Simulation summary

At the LC-ωPBE-D3(BJ)/SMD//B3LYP-D4 level, the breaking of the Si-N bond in a cluster model of SiCN, SiF3-NHSi(CH3)3, on reaction with F⁻ in the aqueous phase (3 further explicit waters, etchant at 1 mol/L, associative path) (remark: this method missed its lab check) shows a free energy of the pre-reaction complex with respect to the isolated reactants at 25 °C of 27.7 kJ/mol, a ΔG_TS1 relative to the sum of the isolated reactants (Si–F bond making, T = 25 °C) of 27.8 kJ/mol, a G_rel of the 1st intermediate (adduct, T = 25 °C, referenced to separated reactants) of -10.5 kJ/mol, a G_rel(TS2) at 25 °C (Si–O bond making, isolated reactants = 0) of 31.0 kJ/mol, a ΔG of the second intermediate vs. separated reactants (adduct, 25 °C) of 28.2 kJ/mol and a G_rel of the 3rd TS (2 H transfers, T = 25 °C, separated reactants as reference) of 31.6 kJ/mol.
According to ωB97M-V/SMD//B3LYP-D4, the oxidation of the Si–Si bond in the silicon cluster model SiH(SiH3)2-SiH3 by HO2⁻ in aqueous solution (no further explicit waters, etchant at 1 mol/L, multistep oxidation) (remark: this method missed its lab check; with so few waters the separated reactants lie too high, so the etchant seems too reactive) has a free energy of the pre-reaction complex with respect to the isolated reactants at 25 °C of 22.4 kJ/mol, a ΔG(INT) vs. separated reactants (adduct, 25 °C) of -8.1 kJ/mol, a G(TS2) − G(separated reactants) at 25 °C (TS2: Si–O formation, Si–Si and O–O cleavage) of 19.6 kJ/mol and a G_rel of the product complex (25 °C, reference: infinitely separated reactants) of -497.8 kJ/mol.
According to ωB97M-V/SMD//B3LYP-D4, splitting of Si(OSiH3)(CH3)2–OSiH3 (a cluster mimicking low-k organosilica) at the Si–O bond by H2F3⁻ under aqueous conditions (3 further explicit waters, etchant at 1 mol/L, associative path) (remark: this method missed its lab check) has a free energy of the pre-reaction complex with respect to the isolated reactants at 25 °C of 33.6 kJ/mol, a free energy of TS1 with respect to the isolated reactants at 25 °C (Si–F formation with 2 H transfers) of 67.8 kJ/mol, a ΔG(INT) vs. separated reactants (adduct, 25 °C) of 62.4 kJ/mol, a free energy of the second transition state (Si–O bond breaking) relative to the isolated reactants at 25 °C of 65.1 kJ/mol and a G_rel of the product complex (25 °C, reference: infinitely separated reactants) of 25.6 kJ/mol.
According to LC-ωPBE-D3(BJ)/SMD//B3LYP-D4, the aqueous cleavage of the Ge-Ge bond of Ge(GeH3)(OH)2-GeH3 (a cluster model of germanium) by two HF (3 further explicit waters, etchant at 1 mol/L, its parts already together, associative path) (remark: this method missed its lab check) has a free energy of the pre-reaction complex with respect to the isolated reactants at 25 °C of 17.3 kJ/mol and a G_rel of the product complex (25 °C, reference: infinitely separated reactants) of 2.4 kJ/mol.
According to ωB97M-V/C-PCM//B3LYP-D4, cleavage of the Si–O bond in Si(CH3)(OH)2-OSiH3, a molecular model of low-k organosilicate glass, by the F⁻ ion in water (4 further explicit waters, etchant at 1 mol/L, associative path) (remark: this method missed its lab check) has a free energy of the pre-reaction complex with respect to the isolated reactants at 25 °C of 9.1 kJ/mol, a ΔG_TS1 relative to the sum of the isolated reactants (Si–F bond making, T = 25 °C) of 44.3 kJ/mol, a ΔG(INT) vs. separated reactants (adduct, 25 °C) of 38.9 kJ/mol, a free energy of the second transition state (Si–O bond breaking) relative to the isolated reactants at 25 °C of 57.8 kJ/mol and a G_rel of the product complex (25 °C, reference: infinitely separated reactants) of 23.5 kJ/mol.
At the LC-ωPBE-D3(BJ)/SMD//B3LYP-D4 level, the aqueous-phase oxidation of AlCl2(H2O)-PH2 (a model cluster for AlP) with H2O2 at the Al-P bond (3 further explicit waters, etchant at 1 mol/L, multistep oxidation) (remark: this method missed its lab check; includes the metal's uptake of water; the metal may hold too few waters) shows a free energy of the pre-reaction complex with respect to the isolated reactants at 25 °C of 0.3 kJ/mol, a TS1 free energy relative to the separate reactants at 25 °C (3 H transfers) of 24.3 kJ/mol, a Gibbs energy of the first intermediate relative to the separated reactants, with the bond whole and no new group other than water on the metal, 25 °C of -63.6 kJ/mol, a G_rel(TS2) at 25 °C (Al–O bond making, isolated reactants = 0) of -37.5 kJ/mol, a ΔG(separated reactants → Int2) at 25 °C, with the bond still intact and a new ligand other than water on the metal of -51.9 kJ/mol and a G_rel of the 3rd TS (2 H transfers, T = 25 °C, separated reactants as reference) of -29.6 kJ/mol.
According to PBE0-D3(BJ)/SMD//B3LYP-D4, the aqueous cleavage of the Ge-Ge bond of GeH2-Ge on an edge of a ten-atom cage cut from germanium and capped with H, as on a (100) face (a cluster model of germanium) by HF (3 further explicit waters, etchant at 1 mol/L, direct path with no adduct) (remark: this method missed its lab check) has a free energy of the pre-reaction complex with respect to the isolated reactants at 25 °C of 22.0 kJ/mol, a Gibbs free energy of the transition state (Ge–F formation, Ge–Ge cleavage and 4 H transfers) relative to the separated reactants at 25 °C of 167.3 kJ/mol and a G_rel of the product complex (25 °C, reference: infinitely separated reactants) of 55.4 kJ/mol.
At the ωB97M-V/C-PCM//B3LYP-D4 level, the oxidation of the Si–Si bond in the silicon cluster model Si(OH)3-SiH(SiH3)2 by HO2⁻ in aqueous solution (3 further explicit waters, etchant at 1 mol/L, multistep oxidation) (remark: this method missed its lab check) shows a free energy of the pre-reaction complex with respect to the isolated reactants at 25 °C of -23.4 kJ/mol, a ΔG_TS1 relative to the sum of the isolated reactants (Si–O bond making, T = 25 °C) of 10.9 kJ/mol, a ΔG(INT) vs. separated reactants (adduct, 25 °C) of -11.8 kJ/mol, a G(TS2) − G(separated reactants) for Si–O bond making, Si–Si and O–O bond breaking and H transfer at 25 °C of 5.5 kJ/mol and a G_rel of the product complex (25 °C, reference: infinitely separated reactants) of -543.4 kJ/mol.
According to ωB97M-V/C-PCM//B3LYP-D4, the aqueous cleavage of the Sc-O bond of ScF2(H2O)-OSc(OH)2(H2O) (a cluster model of Sc2O3) by HF (3 further explicit waters, etchant at 1 mol/L, a path on which the metal first binds the new group) (remark: this method missed its lab check; includes the metal's uptake of water; the metal may hold too few waters; forms with a further bridge, which can be much lower, were left out) has a free energy of the pre-reaction complex with respect to the isolated reactants at 25 °C of -120.7 kJ/mol, a ΔG_TS1 relative to the sum of the isolated reactants (Sc–F bond making, T = 25 °C) of -105.3 kJ/mol, a relative Gibbs energy ΔG of the intermediate (bond uncleaved, incoming non-water group bound to the metal, 25 °C, separated reactants as zero) of -168.9 kJ/mol, a free energy of the second transition state (Sc–O bond breaking) relative to the isolated reactants at 25 °C of -119.6 kJ/mol and a G_rel of the product complex (25 °C, reference: infinitely separated reactants) of -139.9 kJ/mol.
According to DLPNO-CCSD(T)/CBS//B3LYP-D4 plus ωB97M-V/SMD solvation, cleavage of the Si–C bond of Si(OH)F2–CH3, a molecular model of a low-κ organosilicate dielectric, by a pair of HF molecules in water (3 further explicit waters, etchant at 1 mol/L, its parts already together, associative path) (remark: this method missed its lab check) has a free energy of the pre-reaction complex with respect to the isolated reactants at 25 °C of 35.1 kJ/mol, a ΔG(INT) vs. separated reactants (adduct, 25 °C) of 50.3 kJ/mol, a ΔG(25 °C) for separated reactants → TS2 (3 H transfers accompanying Si–C cleavage) of 147.7 kJ/mol and a G_rel of the product complex (25 °C, reference: infinitely separated reactants) of -93.3 kJ/mol.
At the ωB97M-V/C-PCM//B3LYP-D4 level, Al–N bond cleavage in Al(OH)F(H2O)-NHAl(OH)2(H2O) (a cluster model of AlN) by OH⁻ in aqueous solution (3 further explicit waters, etchant at 1 mol/L, hydrolysis) (remark: this method missed its lab check; includes the metal's uptake of water; the metal may hold too few waters; forms with a further bridge, which can be much lower, were left out) shows a free energy of the pre-reaction complex with respect to the isolated reactants at 25 °C of -68.5 kJ/mol, a Gibbs energy of the activated complex for aluminum–nitrogen bond rupture minus that of the isolated reactants at 25 °C of -33.6 kJ/mol and a G_rel of the product complex (25 °C, reference: infinitely separated reactants) of -115.5 kJ/mol.
According to r2SCAN-D4/SMD//B3LYP-D4, B–O bond cleavage in B(OH)2-OSi(OH)3 (a borosilicate glass cluster model) by HF2⁻ in aqueous solution (1 further explicit water, etchant at 1 mol/L, associative path) (remark: this method missed its lab check; with so few waters the separated reactants lie too high, so the etchant seems too reactive) has a free energy of the pre-reaction complex with respect to the isolated reactants at 25 °C of -7.3 kJ/mol, a relative Gibbs energy of TS1 (B-F bond forming and H transfer, 25 °C, separated reactants taken as zero) of 25.8 kJ/mol, a ΔG(INT) vs. separated reactants (adduct, 25 °C) of -8.1 kJ/mol, a Gibbs energy of the B–O cleavage/H-transfer transition state TS2 at 25 °C relative to the reactants at infinite separation of 37.0 kJ/mol and a G_rel of the product complex (25 °C, reference: infinitely separated reactants) of -25.2 kJ/mol.
According to ωB97M-V/SMD//B3LYP-D4, Si-Si scission by HF(aq) (Si model cluster: Si(SiH3)(OH)2-SiH3) (2 further explicit waters, etchant at 1 mol/L, associative path) (remark: this method missed its lab check) has a free energy of the pre-reaction complex with respect to the isolated reactants at 25 °C of 19.4 kJ/mol, a free energy of TS1 with respect to the isolated reactants at 25 °C (Si–F formation with 2 H transfers) of 57.9 kJ/mol, a ΔG(INT) vs. separated reactants (adduct, 25 °C) of 54.6 kJ/mol, a TS2 free energy relative to the sum of the isolated reactants (Si-Si breaking, transfer of 2 H, T = 25 °C) of 78.7 kJ/mol and a G_rel of the product complex (25 °C, reference: infinitely separated reactants) of -118.6 kJ/mol.
At the ωB97M-V/SMD//B3LYP-D4 level, the H3PO4-assisted hydrolysis of the Si-O bond of SiF3-OH in aqueous solution (3 further explicit waters, etchant at 1 mol/L, associative path) (remark: this method missed its lab check) shows a free energy of the pre-reaction complex with respect to the isolated reactants at 25 °C of 8.9 kJ/mol, a ΔG_TS1 relative to the sum of the isolated reactants (Si–O bond making, T = 25 °C) of 40.9 kJ/mol, a G_rel of the 1st intermediate (adduct, T = 25 °C, referenced to separated reactants) of 18.1 kJ/mol, a ΔG(separated reactants → TS2) at 25 °C with 2 H transfers in TS2 of 22.6 kJ/mol, a ΔG of the second intermediate vs. separated reactants (adduct, 25 °C) of 10.3 kJ/mol and a Gibbs free energy of the third intermediate (adduct) relative to the separated reactants at 25 °C of 15.7 kJ/mol.
According to r2SCAN-D4/SMD//B3LYP-D4, the aqueous-phase reaction of H2O with GeH2(GeH3)-GeH3 (Ge cluster model) that breaks the Ge-Ge bond (2 further explicit waters, in pure water, direct path with no adduct) (remark: this method missed its lab check) has a free energy of the pre-reaction complex with respect to the isolated reactants at 25 °C of 22.2 kJ/mol, a ΔG(TS1) vs. separated reactants (Ge-O forms, Ge-Ge breaks, H transfer, 25 °C) of 168.1 kJ/mol, a G(intermediate) − G(separated reactants) at 25 °C (bond broken, new group on the center) of 157.8 kJ/mol and a G_rel of the product complex (25 °C, reference: infinitely separated reactants) of 43.2 kJ/mol.
At the ωB97M-V/C-PCM//B3LYP-D4 level, Si–O bond cleavage in Si(OH)3-OTi(OH)3 (titanium silicate cluster model) by HF with H3O⁺ in aqueous solution (3 further explicit waters, etchant at 1 mol/L, its parts already together, associative path) (remark: this method missed its lab check; includes the metal's uptake of water; the metal may hold too few waters; forms with a further bridge, which can be much lower, were left out) shows a free energy of the pre-reaction complex with respect to the isolated reactants at 25 °C of -29.1 kJ/mol, a relative Gibbs energy of TS1 (Si-F bond forming and H transfer, 25 °C, separated reactants taken as zero) of -3.5 kJ/mol, a ΔG(INT) vs. separated reactants (adduct, 25 °C) of -42.7 kJ/mol, a free energy of the second transition state (Si–O bond breaking) relative to the isolated reactants at 25 °C of -16.8 kJ/mol and a G_rel of the product complex (25 °C, reference: infinitely separated reactants) of -32.6 kJ/mol.